Computed values

1. hydroxylated bixbyite Y2O3(111) slab with 3.1 OH_br per nm² plus 4.1 adsorbed HCl per nm², simulation cell with a 1.94 nm² cross-section parallel to the surface: r2SCAN+rVV10 (remark: a rebuilt layer, which a real surface needn't reach; from a provisional projection) initial-state average ICOHP of the back bonds to O left unbroken, for surface Y that gains 1 added Cl neighbours -3.55 eV, final-state average ICOHP of the unbroken back bonds to O of surface Y atoms having 1 added Cl neighbours -3.22 eV
2. initially bare tetragonal SrTiO3(001), SrO-ended, after replacing 0.8 O per nm² by S, 1.21 nm² cell: r2SCAN+rVV10 (remark: from a provisional projection) initial-state average ICOHP of the back bonds to O left unbroken, for surface Sr that gains 1 added S neighbours -0.63 eV, final-state average ICOHP of the unbroken back bonds to O of surface Sr atoms having 1 added S neighbours -0.58 eV
3. hydroxylated α-Al2O3(1-102), with 4.1 terminal OH and 4.1 bridging OH per nm², after adsorbing 4.9 HF per nm², simulation cell with a 1.22 nm² cross-section parallel to the surface: r2SCAN+rVV10 (remark: from a provisional projection; the starting surface has a lower form) initial-state average ICOHP of the back bonds to O left unbroken, for surface Al that gains 1 added F neighbours -4.76 eV, final-state average ICOHP of the unbroken back bonds to O of surface Al atoms having 1 added F neighbours -4.43 eV